When carbon in an interstitial position (Cᵢ) in β-silicon nitride (charge -1, spin 1/2, about Cs symmetry, nucleus: N with 3 Si at 1.69 to 1.78 Å, 2.48 Å from the atom with the most spin, mean of 2 alike) is calculated with r2SCAN on HSE06 geometries, the CQ(¹⁴N) is -2.12 MHz and the net spin within the atom's Voronoi cell is 0.036 electrons.